Simulation summary

| Formula | System | Theory | Shortest O-Mo distance [Å] | Bader charge of the O solute [e] | Expansion normal to the boundary, relative to the clean one [Å] |
|---|---|---|---|---|---|
| oxygen-containing Σ = 13 (510)[001] symmetrical tilt boundary in body-centred cubic Mo | interstitial occupancy, solute areal density of 1.32×10¹⁴ cm⁻² | r2SCAN | 1.99 | -1.22 | 0.08 |